NaLiSiH₆ (F4̄3m); HSE06@PBE; computed bandgap: 2.64 eV